Computed values

| Formula | Space group | Method | Result |
|---|---|---|---|
| trigonal CsLiTeCl₆ | P312 | PET-MAD-S 1.6 (machine-learned potential) | C44 9.49 GPa; polycrystalline Poisson's ratio ν (Hill average) 0.275; longitudinal wave speed c_L in a polycrystal 3.146 km s⁻¹; polycrystalline transverse sound velocity 1.753 km s⁻¹; Debye temperature from elastic constants 180.6 K |
| tetragonal SnSiGe₂ | P4̄m2 | PBEsol | C44 48.45 GPa; polycrystalline Poisson's ratio ν (Hill average) 0.242; theoretical Vickers hardness (H_v, empirical model) 5.991 GPa; longitudinal wave speed c_L in a polycrystal 4.865 km s⁻¹; polycrystalline transverse sound velocity 2.839 km s⁻¹; Debye temperature from elastic constants 322.2 K |
| tetragonal RbNaCd₂P₂ (rubidium sodium cadmium phosphide) | P4mm | PET-MAD-S 1.6 (machine-learned potential) | C44 12.80 GPa; polycrystalline Poisson's ratio ν (Hill average) 0.260; longitudinal wave speed c_L in a polycrystal 3.288 km s⁻¹; polycrystalline transverse sound velocity 1.871 km s⁻¹; Debye temperature from elastic constants 209.1 K |
| cubic TaNiCuAl intermetallic | F4̄3m | HSE06 | C44 97.81 GPa; polycrystalline Poisson's ratio ν (Hill average) 0.345; longitudinal wave speed c_L in a polycrystal 5.210 km s⁻¹; polycrystalline transverse sound velocity 2.535 km s⁻¹; Debye temperature from elastic constants 356.2 K |
| NbTiMo2 | F-43m | PBEsol | C44 45.23 GPa; polarization-averaged intraband plasma energy 7.709 eV; directionally averaged resistivity–mean free path product 5.205 10⁻¹⁶ Ω m²; polycrystalline Poisson's ratio ν (Hill average) 0.371; longitudinal wave speed c_L in a polycrystal 5.745 km s⁻¹; polycrystalline transverse sound velocity 2.600 km s⁻¹ |
| tetragonal Ti₂CuAs₄ (titanium copper arsenide) | P4̄m2 | MACE-MPA-0 (machine-learned potential) | C44 59.52 GPa; polycrystalline Poisson's ratio ν (Hill average) 0.296; longitudinal wave speed c_L in a polycrystal 5.093 km s⁻¹; polycrystalline transverse sound velocity 2.739 km s⁻¹; Debye temperature from elastic constants 355.8 K |
| tetragonal LaZnN (lanthanum zinc nitride) | P4₂/mmc | MACE-MPA-0 (machine-learned potential) | C44 30.85 GPa; polycrystalline Poisson's ratio ν (Hill average) 0.315; longitudinal wave speed c_L in a polycrystal 4.346 km s⁻¹; polycrystalline transverse sound velocity 2.258 km s⁻¹; Debye temperature from elastic constants 288.0 K |
| tetragonal Si₃Ge₂Sn | I4̄m2 | PBEsol | C44 55.56 GPa; polycrystalline Poisson's ratio ν (Hill average) 0.246; theoretical Vickers hardness (H_v, empirical model) 6.832 GPa; longitudinal wave speed c_L in a polycrystal 5.653 km s⁻¹; polycrystalline transverse sound velocity 3.282 km s⁻¹; Debye temperature from elastic constants 381.6 K |